Simulation summary

We ran GGA-PBEsol on a (10-10)-oriented 4H-silicon carbide surface (slab thickness 5.3 Å, H-passivated) and found that its film thickness t between the outermost non-hydrogen atom centers is 4.420 Å and its smallest separation between two non-hydrogen atoms is 1.878 Å.